Calculated properties

[PBEsol] ordered Sc0.5Al0.5N in P4/mmm, tetragonal, (110) slab, 8.6 Å slab: specific surface energy = 1.14 J/m2
[PBEsol] AgAu in Pmmn, orthorhombic, (010) slab, 12.1 Å slab: specific surface energy = 1.15 J/m2
[PET-OMat-S (machine-learned potential)] Al2CTe in R3m, rhombohedral, (11-20) slab, 7.2 Å slab: specific surface energy = 0.42 J/m2
[PBEsol+D3(BJ)] AlCd in R-3m, rhombohedral, (10-10) slab, 3.4 Å slab (remark: doubtful: it includes the strain energy of another functional's geometry): specific surface energy = 1.08 J/m2
[PBEsol+D3] ordered MgSe0.4Te0.6 in C2/m, monoclinic, (100) slab, 4.6 Å slab (remark: doubtful: it includes the strain energy of another functional's geometry): specific surface energy = 0.57 J/m2
[r2SCAN+SOC] ordered PtGe0.5Si0.5 in Pmc21, orthorhombic, (010) slab, 18.3 Å slab (remark: doubtful: it includes the strain energy of another functional's geometry): specific surface energy = 1.84 J/m2
[RPBE] L12 AlCo3, (111) slab, 4.1 Å slab (remark: doubtful: it includes the strain energy of another functional's geometry): specific surface energy = 1.92 J/m2
[PBE] Ta in Im-3m, (111) surface, 6.6 Å film (remark: doubtful: it includes the strain energy of another functional's geometry): specific surface energy = 2.83 J/m2 [experiment: Ta (Im-3m): mean surface energy = 2.5 J/m² (solid-vapor, at the melting point)]
[PET-OMat-S (machine-learned potential)] rutile chromium dioxide in P42/mnm, tetragonal, (100) slab, 6.6 Å slab: specific surface energy = 1.23 J/m2
[PET-OMat-S (machine-learned potential)] CoMoSi in Pnma, orthorhombic, (001) slab, 10.4 Å slab: specific surface energy = 2.88 J/m2
[RPBE] YAlO3 in R-3c, (11-20) surface, 10.6 Å film (remark: doubtful: it includes the strain energy of another functional's geometry): specific surface energy = 1.15 J/m2
[PET-MAD-S 1.6 (machine-learned potential)] LaPdRuSn2 in I-4m2, (100) surface, 6.7 Å film: specific surface energy = 1.19 J/m2
[PET-OMAD-S+D3(BJ) (machine-learned potential)] AgNaO in I4/mmm, tetragonal, (110) slab, 19.9 Å slab: specific surface energy = 0.64 J/m2
[PBE] ordered In0.8Ga0.2Sb in I-4m2, tetragonal, (100) slab, 4.6 Å slab: specific surface energy = 0.31 J/m2
[PET-OMat-S+D3(BJ) (machine-learned potential)] ordered Rb0.5K0.5Cl in R-3m, rhombohedral, (11-20) slab, 11.3 Å slab: specific surface energy = 0.34 J/m2
[PBE] Nb3B2 in P4/mbm, tetragonal, (100) slab, 6.2 Å slab (remark: doubtful: it includes the strain energy of another functional's geometry): specific surface energy = 3.25 J/m2
[PET-OMAD-S (machine-learned potential)] HgCdMgTe3 in Imm2, orthorhombic, (010) slab, 9.2 Å slab: specific surface energy = 0.24 J/m2
[RPBE] SnGeO4 in P21/c, (001) surface, 7.4 Å film (remark: doubtful: it includes the strain energy of another functional's geometry): specific surface energy = 1.15 J/m2
[PBEsol] Ca6AuMg in C2/m, (100) surface, 11.8 Å film: specific surface energy = 0.72 J/m2
[SevenNet-l3i5 (machine-learned potential)] CrNbC in P4/nmm, tetragonal, (100) slab, 6.2 Å slab: specific surface energy = 2.69 J/m2
[PBE] ScInO3 in C2/m, monoclinic, (001) slab, 19.9 Å slab: specific surface energy = 0.72 J/m2
[PET-OMAD-S (machine-learned potential)] AlH3 in Pnnm, (010) surface, 11.0 Å film: specific surface energy = 0.50 J/m2
[PBEsol] MgSr2H6 in P-3m1, trigonal, (10-10) slab, 18.7 Å slab: specific surface energy = 0.75 J/m2
[PBE] nickel monoaluminide (NiAl) in R-3m, rhombohedral, (10-10) slab, 6.2 Å slab (remark: doubtful: it includes the strain energy of another functional's geometry): specific surface energy = 1.56 J/m2
[PBE] Ga2InPAs2 in Imm2, orthorhombic, (100) slab, 4.0 Å slab (remark: doubtful: it includes the strain energy of another functional's geometry): specific surface energy = 0.43 J/m2
[PW91] Nb5Te4 in I4/m, tetragonal, (001) slab, 7.3 Å slab (remark: doubtful: it includes the strain energy of another functional's geometry): specific surface energy = 0.97 J/m2
[r2SCAN] scandium tantalate (ScTaO4) in Cmmm, orthorhombic, (100) slab, 6.7 Å slab: specific surface energy = 1.60 J/m2
[SevenNet-l3i5 (machine-learned potential)] NiLaBN in P4/nmm, tetragonal, (100) slab, 3.7 Å slab: specific surface energy = 1.19 J/m2
[LDA] MnCoP in Pnma, (010) surface, 6.8 Å film (remark: doubtful: it includes the strain energy of another functional's geometry): specific surface energy = 2.96 J/m2
[rigid-ion Morse (force field)] TiSiO4 in Cmmm, (010) surface, 12.7 Å film: specific surface energy = 1.69 J/m2
[LDA] SnCu2Li in P63/mmc, hexagonal, (10-10) slab, 3.6 Å slab: specific surface energy = 1.60 J/m2
[vdW-DF-cx] nickel (Ni), (001) slab, 7.0 Å slab (remark: doubtful: it includes the strain energy of another functional's geometry): specific surface energy = 2.73 J/m2 [experiment: Ni (Fm-3m): mean surface energy = 1.82 J/m²]